Simulation summary

InAl<sub>4</sub>PAs<sub>4</sub> (Cm), Si<sub>P</sub>, 1 out of 5
functional: r2SCAN+D4
remark: doubtful: it includes the strain energy of another functional's geometry
ΔE<sub>sub</sub>: 2.54 eV

Nb<sub>4</sub>Rh (R-3m), neutral C<sub>i</sub>, 35-atom supercell
functional: r2SCAN meta-GGA
N(E) within ~0.4 eV of E<sub>F</sub>: 0.834 states/eV per atom

BaCrS<sub>2</sub> (P4/nmm), (100)-oriented surface, 4.5 Å slab
functional: HISS
remark: doubtful
theoretical E<sub>g</sub>: 1.75 eV

FeNi<sub>5</sub> (P2/m)
functional: r2SCAN meta-GGA
N(E) within ~0.4 eV of E<sub>F</sub>: 0.776 states/eV per atom
spin polarization near the Fermi level: -64.76 %
max. atomic spin moment m<sub>s</sub>: 3.120 μB

6H-SiC, Pd<sub>Si</sub> (site 3 of 3), 1 out of 24
functional: r2SCAN meta-GGA
lattice constant a: 3.090 Å
length of lattice vector c: 15.19 Å
average nearest-neighbor distance at the 4-coordinate dopant site: 2.069 Å
atomic volume change ΔΩ/Ω<sub>0</sub>: 1.266 %

CdGeO<sub>3</sub> (C2/c), (001)-oriented surface, 5.3 Å slab
functional: PBEsol+D3(BJ)
theoretical E<sub>g</sub>: 1.40 eV

MnCo<sub>3</sub>Ga<sub>2</sub> (P-3m1)
functional: SOGGA
N(E) within ~0.4 eV of E<sub>F</sub>: 0.685 states/eV per atom
spin polarization near the Fermi level: 33.88 %
max. atomic spin moment m<sub>s</sub>: 2.887 μB

Ca<sub>2</sub>Pd<sub>6</sub>Ga (C2/m), (001)-oriented surface, 17.6 Å slab
functional: HSE06 hybrid DFT
workfunction: 4.75 eV

BaCdOPo (P6<sub>3</sub>mc), (11-20)-oriented surface, 11.1 Å slab
functional: r2SCAN+D4
theoretical smallest valence-to-conduction band gap at the same k-point: 1.900 eV

Mg<sub>4</sub>Ag<sub>4</sub>BiSb<sub>3</sub> (I4mm)
functional: r2SCAN meta-GGA
E<sub>form</sub>: -0.21 eV atom⁻¹

Mn<sub>3</sub>WO<sub>6</sub> (R3), Fe<sub>Mn</sub> (site 2 of 3), 1 out of 12
functional: PBEsol+DMFT
maximum long-time d-shell magnetic moment in the paramagnetic phase: 4.823 μB
largest instantaneous d-shell moment m<sub>inst</sub>: 4.841 μB

Pd<sub>3</sub>Ag<sub>2</sub>Sn (Cmmm)
functional: r2SCAN meta-GGA
E<sub>form</sub>: -0.30 eV atom⁻¹

ScSe (P-6m2)
functional: rev-vdW-DF2
N(E) within ~0.2 eV of E<sub>F</sub>: 1.433 states/eV per atom
average v<sub>F</sub>: 2.181 10⁵ m/s

NbCoAl<sub>5</sub> (P4/mmm)
functional: HSE06 hybrid DFT
N(E) within ~0.4 eV of E<sub>F</sub>: 0.368 states/eV per atom

Ti<sub>6</sub>Ni<sub>2</sub>N (C2/m)
functional: r2SCAN meta-GGA
theoretical E<sub>g</sub>: 0.00 eV

zinc-blende CdS (F-43m), Se<sub>S</sub>, 1 out of 16
functional: PET-OMAD-S+D3(BJ) (machine-learned potential)
ΔE<sub>sub</sub>: 0.39 eV